Computed values

Within r2SCAN+rVV10, Tl6Ti2O6Se [C2/m] is found to have a net magnetic moment μ of 0.00 Bohr magnetons per atom.

Within r2SCAN+D4, Sc2GeSe4 [R-3m] is found to have a net magnetic moment μ of 0.00 Bohr magnetons per atom.

ZnTa2O6 [R3] was studied in r2SCANh, where its net magnetic moment μ equals 0.00 Bohr magnetons per atom.

Within r2SCAN, Ca3ZnAl6O13 [R3m] is found to have a net magnetic moment μ of 0.00 Bohr magnetons per atom.

Within r2SCAN+rVV10, MgCd2Sb6 [I4122] is found to have a net magnetic moment μ of 0.00 Bohr magnetons per atom.

CsCl-type LaMg was studied in r2SCAN, where its net magnetic moment μ equals 0.00 Bohr magnetons per atom.

Within r2SCAN, AcCdPO [P4/nmm] is found to have a net magnetic moment μ of 0.00 Bohr magnetons per atom.

NbAs2Se2 [R-3m] was studied in rev-vdW-DF2, where its net magnetic moment μ equals 0.00 Bohr magnetons per atom.

Na2HgCd3Te5 [P-1] was studied in r2SCAN, where its net magnetic moment μ equals 0.00 Bohr magnetons per atom.

InAl2Sb3 [P3m1] was studied in r2SCAN+rVV10, where its net magnetic moment μ equals 0.00 Bohr magnetons per atom.

Within PBEsol, CsLiSi2Te3 [R3] is found to have a net magnetic moment μ of 0.00 Bohr magnetons per atom.

Within r2SCAN, ordered GaTa0.5Nb1.5O6 [C2/m] is found to have a net magnetic moment μ of 0.00 Bohr magnetons per atom.

Within r2SCAN, MgNi3Ge2 [P6mm] (remark: the magnetic order is undecided) is found to have a net magnetic moment μ of 0.05 Bohr magnetons per atom.

Within r2SCAN+U, CuPtGe2O7 [C2/m] is found to have a net magnetic moment μ of 0.00 Bohr magnetons per atom.

PdAl3O6H2 [P-3m1] was studied in r2SCAN (remark: the magnetic order is undecided), where its net magnetic moment μ equals 0.01 Bohr magnetons per atom.

Within HSE06, Mg2ZnV2O8 [Cmce] is found to have a net magnetic moment μ of 0.00 Bohr magnetons per atom.

Pd2OCl2 [I41/amd] was studied in r2SCAN, where its net magnetic moment μ equals 0.00 Bohr magnetons per atom.

Within HSE06, Ga(SeO4)F [C2/c] is found to have a net magnetic moment μ of 0.00 Bohr magnetons per atom.

Within r2SCAN, BaCaTaN3 [C2/c] is found to have a net magnetic moment μ of 0.00 Bohr magnetons per atom.

Within r2SCAN, Hg3Ge18O6N20 [P-6] is found to have a net magnetic moment μ of 0.00 Bohr magnetons per atom.

Within r2SCAN+rVV10, Rb3LiAg2Si3Te9 [P213] is found to have a net magnetic moment μ of 0.00 Bohr magnetons per atom.

NaGa2(N3)N2 [Cmc21] was studied in r2SCAN, where its net magnetic moment μ equals 0.00 Bohr magnetons per atom.

Within r2SCAN+D4, Bi2Po5 [R-3m] is found to have a net magnetic moment μ of 0.00 Bohr magnetons per atom.

GeW2O6 [Pbcn] was studied in r2SCAN+U, where its net magnetic moment μ equals 0.00 Bohr magnetons per atom.